Formula & System & Theory & Remark & Net s spin on the atom (in its PAW sphere) [electrons] & Net p spin on the atom (in its PAW sphere) [electrons] & Net d spin on the atom (in its PAW sphere) [electrons] \\
\hline
amorphous In-Ga-O with In:Ga = 1:2 & In atom (neighbours O at 2.08, 2.09, 2.23, 2.28, 2.30 and 2.38 Å; nearest metal In at 3.03 Å; 4.56 Å from the defect) at an O vacancy (charge +1; the missing O was bonded to 2 In and 1 Ga; nearest metals Ga at 1.9 Å, In at 2.7 Å, Ga at 3.0 Å, Ga at 3.2 Å and In at 3.2 Å) & DFT-r2SCAN & a learned potential made the glass; it may ionize in a larger cell; this form is never the stable one in HSE06 & 0.003 & 0.000 & 0.000 \\
amorphous In-Ga-Zn oxide (In:Ga:Zn = 4:2:3) & In atom (neighbours O at 2.07, 2.09, 2.13, 2.20 and 2.29 Å; H at 2.38 Å; nearest metal In at 2.92 Å; 2.38 Å from the defect) at interstitial H (charge 0; as H on metal; nearest metals Zn at 1.7 Å, In at 2.4 Å, Zn at 3.0 Å, In at 3.2 Å and Zn at 3.2 Å) & HSE06 on r²SCAN geometries & a learned potential made the glass; the structure isn't a minimum in HSE06; this form is never the stable one in HSE06 & -0.004 & 0.001 & 0.007 \\